Q: What does PBEsol on HSE06 geometries give for a complex of interstitial F and Mg on the Ga site in α-GaN (charge -1, spin 1/2, about Cs symmetry, nucleus: Ga with 4 N at 1.89 to 1.96 Å, 1.89 Å from the atom with the most spin) (remark: the isotropic part lacks core polarization)?
A: The Fermi contact term for ⁶⁹Ga is -81.8 MHz and the dipolar hyperfine coupling T(⁶⁹Ga) (A∥ = A_iso + 2T) is 2.92 MHz.

Q: What does HSE give for a complex of Zn on the Ga site and Sn on the Ga site in β-Ga2O3 (charge +1, spin 1/2, on the Ga site with 4 O at a mean 1.84 Å and the Ga site with 6 O at a mean 2.00 Å, about Cs symmetry, nucleus: Ga with 6 O at 1.92 to 2.08 Å, 2.05 Å from the atom with the most spin, mean of 2 alike) (remark: the isotropic part lacks core polarization)?
A: The Fermi contact term for ⁶⁹Ga is -50.4 MHz and the dipolar hyperfine coupling T(⁶⁹Ga) (A∥ = A_iso + 2T) is -0.62 MHz.